Computed values

amorphous In-Ga-Zn-O (In:Ga:Zn = 3:2:1), O atom (bonded to 1 In, 1 Ga and 1 Zn; 2.52 Å from the defect) at interstitial H (charge +1; as a hydroxyl; nearest metals Ga at 2.4 Å, Zn at 2.7 Å, In at 2.7 Å, Ga at 2.8 Å and In at 3.2 Å) / HSE06 on r2SCAN geometries (remark: such values missed their lab check; a learned potential made the glass) / oxygen-17 quadrupolar coupling C_Q: 5.07 MHz
amorphous In-Ga-Zn oxide (In:Ga:Zn = 2:3:1), O atom (bonded to 1 In, 1 Ga and 1 Zn at 1.86 to 2.10 Å), defect-free, quenched sample 8 / r2SCAN with semicore states (remark: such values missed their lab check; a learned potential made the glass) / oxygen-17 quadrupolar coupling C_Q: 4.63 MHz